DFT results

## a-SiO<sub>2</sub> slab with 4.1 surface OH per nm², reaction O-H* + Ru(PhEt)(Et-chd) → O-Ru(PhEt)(Et-chd·H)* (Ru(PhEt)(Et-chd) = (1-ethyl-1,4-cyclohexadiene)(ethylbenzene)ruthenium) at a full inhibitor layer of trimethoxy(propyl)silane (bound by Si(nPr)(OMe)3 + H* → SiC5H13O2* + CH4O; 2.8 per nm²), 1.45 nm² cell
r²SCAN+rVV10 results
remark: not checked against measurements; a structure isn't fully relaxed; from a constrained structure, not a true saddle; one patch of a glass that a learned potential made; the slab has a lower form
transition-state energy (relative to the separated reactants): 5.41 eV
shift of the transition-state energy by the inhibitor (inhibited less uninhibited surface, each at its best site): 6.21 eV

## amorphous Si3N4 with 4.3 NH2 and 4.3 NH per nm², reaction RuCpEt(CO)2 → Ru(C5H5)Et(CO)* + CO (RuCpEt(CO)2 = dicarbonyl(cyclopentadienyl)(ethyl)ruthenium) at a full inhibitor layer of acetic acid (bound by AcOH + NH2* → C2H3O2* + NH3; 4.3 per nm²), less one molecule per cell,, 1.16 nm² cell
rev-vdW-DF2//r²SCAN+rVV10 results
remark: not checked against measurements; an unconfirmed saddle; its edge-sharing tetrahedra may be unusually reactive; one patch of a glass that a learned potential made; the slab has a lower form
transition-state energy (relative to the separated reactants): 1.72 eV
activation barrier (from the adsorbed state): 2.44 eV
shift of the transition-state energy by the inhibitor (inhibited less uninhibited surface, each at its best site): 0.26 eV

## Ru (0001), bare, reaction AlMe3 → AlMe2* + Me* (AlMe3 = trimethylaluminium) at a full inhibitor layer of bis(dimethylamino)dimethylsilane (bound by SiMe2(NMe2)2 → SiC6H17N2* + ½ H2; 1.9 per nm²), 1.57 nm² cell
optB88-vdW//r²SCAN+rVV10 results
remark: not checked against measurements; from a constrained structure, not a true saddle; the inhibitors move aside, over an unknown barrier; the top may be a constrained point on the way into the layer
transition-state energy (relative to the separated reactants): -0.20 eV